Simulation summary

| crystal | symmetry | case | method | remark | ²⁹Si A-tensor principal component of least magnitude [MHz] | ²⁹Si hyperfine parameter A2 (principal values ordered by magnitude) [MHz] | largest-magnitude principal value of the ²⁹Si hyperfine tensor [MHz] |
|---|---|---|---|---|---|---|---|
| 4H-carborundum | P63mc | carbon-site vacancy complexed with vanadium on the silicon site, 4H polytype, charge -2, spin 1/2, on the hexagonal site of C and the quasi-cubic site of Si, about Cs symmetry, nucleus: Si with 3 C at 1.92 to 1.96 Å and 1 V at 2.58 Å, 2.58 Å from the atom with the most spin, mean of 2 alike | HSE06 | the isotropic part lacks core polarization | 93.7 | 95.2 | 110 |
| β-trisilicon tetranitride | - | nitrogen-site vacancy complexed with hafnium on the silicon site, charge -2, spin 1/2, on the N site with 3 Si at a mean 1.74 Å, about Cs symmetry, nucleus: Si with 4 N at 1.68 to 1.76 Å, 3.06 Å from the atom with the most spin | HSE06 | the isotropic part lacks core polarization | -3.92 | -4.63 | -12.6 |
| zinc-blende SiGe | F-43m | interstitial F next to interstitial O, an ordered alloy, charge 0, spin 1/2, about Cs symmetry, nucleus: Si with 4 Ge at 2.38 to 2.40 Å, 2.38 Å from the atom with the most spin | HSE06 | this charge is never the stable one; sensitive to the k-mesh; the isotropic part lacks core polarization | -15.8 | -18.2 | -34.0 |
| monoclinic HfO2 | P21/c | Si on Hf's site next to W on Hf's site, charge 0, spin 1, about C1 symmetry, nucleus: Si with 4 O at 1.65 to 1.72 Å, part of the defect, 3.65 Å from the atom with the most spin | HSE06 | the isotropic part lacks core polarization | -9.22 | -9.48 | -11.1 |
| c-elemental silicon | - | sodium at an interstitial site complexed with a gold substitutional, charge -1, spin 1/2, about C1 symmetry, nucleus: Si with 4 Si at 2.36 to 2.37 Å, 3.84 Å from the atom with the most spin | HSE06 | the isotropic part lacks core polarization | -22.4 | -23.1 | -35.0 |
| bixbyite yttrium(III) oxide | - | zirconium on the yttrium site complexed with silicon on the yttrium site, charge +1, spin 1/2, on the Y site with 6 O at a mean 2.28 Å and the Y site with 6 O at a mean 2.28 Å, about C1 symmetry, nucleus: Si with 4 O at 1.66 to 1.69 Å, part of the defect, 3.84 Å from the atom with the most spin | HSE06 | this charge is never the stable one; the isotropic part lacks core polarization | -20.8 | -21.0 | -23.5 |
| α-quartz SiO2 | P3221 | Sn on Si's site next to interstitial Na, charge 0, spin 1/2, about C1 symmetry, nucleus: Si with 4 O at 1.60 to 1.63 Å, 3.11 Å from the atom with the most spin | HSE06 | the isotropic part lacks core polarization | 7.02 | 8.23 | 8.94 |
| sinoite (disilicon dinitride oxide) | - | boron on the silicon site complexed with aluminum on the silicon site, charge +1, spin 3/2, about C1 symmetry, nucleus: Si with 1 O at 1.60 Å and 3 N at 1.70 to 1.77 Å, 3.45 Å from the atom with the most spin | HSE06 | the isotropic part lacks core polarization | 8.66 | 8.93 | 9.41 |
| hafnium orthosilicate | I41/amd | yttrium on the hafnium site complexed with lanthanum on the hafnium site, charge 0, spin 1, about C1 symmetry, nucleus: Si with 4 O at 1.60 to 1.62 Å, 6.25 Å from the atom with the most spin | HSE06 | the defect's images may have set the spin's place; the isotropic part lacks core polarization | 14.9 | 15.3 | 15.4 |